DFT results

[r2SCAN] Ba5NiO2 (space group C2/m, No. 12): magnetic moment = 0.00 μB per atom